Simulation summary

According to r²SCAN+rVV10, Ti(NEtMe)4 adsorbed on bare C54-TiSi2(001) (molecular adsorption, coverage 0.64 nm⁻²) (remark: partly dissociated, with a bond stretched by over 18%; the thin slab distorts; the surface is metastable, as it has a lower form; at best metastable, as a reacted form is lower in r2SCAN+rVV10; a bond of the surface opens) has a d_min(Ti_ads-Si_surf) of 2.72 Å, a d_min(C_ads-Ti_surf) of 2.68 Å, a d_min(H_ads-Ti_surf) of 2.06 Å, a d_min(N_ads-Ti_surf) of 2.10 Å, a largest change in Ti-N bond length on adsorption of 0.369 Å and a largest change in C-H bond length on adsorption of 0.030 Å.
According to rev-vdW-DF2, TiCl adsorbed on the Si-terminated TiSi(210) surface (b < c < a) has a d_min(Ti–Si), adsorbate Ti to surface Si of 2.42 Å, a shortest titanium-titanium bond from adsorbate to surface of 2.80 Å, a d_min(Cl–Ti), adsorbate Cl to surface Ti of 2.56 Å and an internal Ti-Cl bond length of the adsorbate of 2.35 Å.